DFT results

Q: What does MACE-MPA-0 (machine-learned potential) give for Ti3InO (Cmmm)?
A: The shear modulus (Hill average) is 46.66 GPa, the Young's modulus (Hill average) is 123.1 GPa, the Poisson's ratio (Hill average) is 0.319, the longitudinal speed of sound in a polycrystal is 5.426 km/s, the transverse speed of sound in a polycrystal is 2.796 km/s and the elastic Debye temperature is 375.7 K.

Q: What does rev-vdW-DF2 give for Rb2CaBr2I2 (I4/mmm, no. 139)?
A: The computed band gap is 3.64 eV.

Q: What does SevenNet-l3i5 (machine-learned potential) give for HgZn3OTe3 (R3m, no. 160) (remark: without LO-TO splitting)?
A: The highest zone-center phonon is 490 cm-1.

Q: What does DFT-PBEsol give for Co2MnIn (Fm-3m, no. 225)?
A: The lowest optical phonon at the zone centre (negative if imaginary) is 202.5 cm⁻¹.

Q: What does r2SCAN+rVV10 give for NbCoGa2 (P4/mmm, no. 123)?
A: The density of states within about 0.2 eV of the Fermi level is 0.394 states/eV per atom, the mean Fermi velocity is 5.067 10⁵ m/s, the spin polarisation near the Fermi level is -2.50 % and the largest spin moment on one atom is 0.806 μB.

Q: What does DFT (LDA) give for Ca2Ru4Ge2AsP (Amm2, no. 38)?
A: The formation energy is -0.70 eV/atom.

Q: What does r2SCAN+rVV10 give for SnHgSe2 (P6_3mc, no. 186)?
A: The formation energy is -0.24 eV/atom.

Task: estimate the DFT-r2SCAN result for LaCuP (P6_3/mmc, no. 194) (in the LaRhP lattice).
Answer: resistivity at 300 K 67.7 μΩ cm

Task: estimate the DFT-r2SCAN result for InGa3NP2As (Pmm2, no. 25) (+1.5% (001) biaxial strain).
Answer: energy relative to the unstrained cell 3.708 meV/atom and mean in-plane stress, positive in tension 1.996 GPa

Task: estimate the DFT (LDA) result for CdAl2O4 (cadmium aluminum oxide) (P-42m, no. 111) (in the CdGa2O4 lattice).
Answer: computed smallest direct gap 2.253 eV

Task: estimate the PET-OMat-S (machine-learned potential) result for Pb3SSeTe (P3m1) (remark: without LO-TO splitting).
Answer: highest zone-center phonon 174 cm-1

Task: estimate the DFT-r2SCAN result for InSnSb (P6_3mc, no. 186) (uniaxial strain ∥ [0001]: +2.4%).
Answer: mean transverse strain -0.708 %

Task: estimate the DFT (LDA) result for YCo3B2 (P6/mmm, no. 191) (in the ScCo3B2 lattice) (remark: doubtful).
Answer: magnetic moment 0.00 μB/atom

Q: What does DFT-HSE06 give for Sr6Ca2N4Se (R3m)?
A: The computed band gap is 0.72 eV.

Task: estimate the DFT-PBEsol result for La2Ni3Ge (R-3m, no. 166).
Answer: volume 16.9 Å³/atom

Task: estimate the r2SCAN+rVV10 result for PdSiS3 (C2/m, no. 12).
Answer: lowest optical phonon at the zone centre (negative if imaginary) 51.87 cm⁻¹

Task: estimate the r2SCAN+D3(BJ) result for SiGeSe4O12 (P-1).
Answer: formation energy -1.32 eV/atom

Q: What does PBEsol+DMFT give for Ti2GeN (R-3m, no. 166)?
A: The largest lasting moment of a d shell in the paramagnet is 0.131 μB, the largest instantaneous moment of a d shell is 1.558 μB and the mass enhancement of the quasiparticles is 1.199.

Task: estimate the LDA+SOC result for HfV3B8 (P6/mmm).
Answer: density of states within about 0.4 eV of the Fermi level 0.356 states/eV per atom

Q: What does PET-MAD-S 1.6 (machine-learned potential) give for InAl2AsBi2 (P3m1)?
A: The volume is 30.9 Å³/atom.

Q: What does HISS+SOC give for ZrPd2Au (I4/mmm) (at 5 GPa)?
A: The density of states within about 0.2 eV of the Fermi level is 0.264 states/eV per atom and the mean Fermi velocity is 7.168 10⁵ m/s.

Task: estimate the DFT-HSE06 result for LaPtGa3 (I4mm).
Answer: volume 20.1 Å³/atom

Task: estimate the DFT (LDA) result for GaAl2N3 (I-4m2, no. 119) (-3% equibiaxial strain in (001), other strain components zero) (remark: doubtful).
Answer: hole mass (harmonic mean over directions) 0.661 m_e

Q: What does PET-OMat-S (machine-learned potential) give for Pt2Si (diplatinum silicide) (P-62m, no. 189) (remark: without LO-TO splitting)?
A: The highest zone-center phonon is 380 cm-1.

Q: What does DFT-HSE06 give for In4S3 (R-3m, no. 166)?
A: The computed band gap is 0.00 eV.

Q: What does r2SCAN+SOC give for TiAgSn (P6_3/mmc, no. 194)?
A: The formation energy is -0.07 eV/atom.

Q: What does DFT-r2SCAN give for BeZn3Se4 (P-4m2, no. 115)?
A: The volume is 21.3 Å³/atom.

Task: estimate the HSE06+BSE result for KScO2 (R3m, no. 160).
Answer: binding energy of the lowest direct exciton 1.191 eV, energy of the lowest bright exciton 5.040 eV and refractive index at 589 nm with excitons 1.978

Q: What does optPBE-vdW give for BaPtZnGe2 (I-4m2)?
A: The formation energy is -0.57 eV/atom.

Task: estimate the DFT-HSE06 result for Rb2AcLaSe4 (P2/m, no. 10).
Answer: computed smallest direct gap 3.168 eV, hole mass (harmonic mean over directions) 0.610 m_e, shear modulus (Hill average) 18.92 GPa, Young's modulus (Hill average) 47.39 GPa, Poisson's ratio (Hill average) 0.253 and longitudinal speed of sound in a polycrystal 3.384 km/s

Task: estimate the DFT-PBEsol result for Pb3ZnSTe3 (R3m, no. 160) (in the Hg3ZnSTe3 lattice) (remark: without LO-TO splitting).
Answer: highest zone-center phonon 344 cm-1

Q: What does DD-PBE0 give for 2H-YCuO2 (P63/mmc) (-0.5% biaxial strain in the (0001) plane)?
A: The computed smallest direct gap is 4.488 eV.